Calculated properties

Formula	Space group	Case	Method	Mean outward NN displacement Δr around the defect [Å]	Largest displacement of a host atom [Å]
Pd7ZnAs2Te2	I4/mmm, No. 139	neutral Pd vacancy (V_Pd) (6-fold site), 24-atom supercell	r2SCAN	-0.100	0.516